GGA-PBE run on YSc3AlInN6 (Pmm2) (remark: doubtful: it includes the strain energy of another functional's geometry) finished: formation energy = -1.5 eV/atom
GGA-PBEsol run on VMoN₂ (vanadium molybdenum nitride) (P3̄m1, No. 164) finished: formation energy = -0.9 eV/atom